DFT results

zinc-blende InP (F-43m), Se on P's site next to a vacancy of In by HSE06 hybrid DFT (remark: Se_P–v_In can rearrange into a lower defect; v_In(0) can rearrange into a lower defect; the host may rearrange around v_In(0); v_In can rearrange into a lower defect) => binding energy of the complex (> 0 is attractive) for neutral defects 1.69 eV
hexagonal WSi2 (P6222), (10-10) surface, ending in 2 Si over Si, from the bulk band edges by r2SCAN meta-GGA => electron affinity 4.33 eV